We ran MS2 on the (100) surface of Ag2NiSn [P4/nmm] (8.4 Å film) and found that its density of states within about 0.2 eV of the Fermi level is 0.442 states/eV per atom.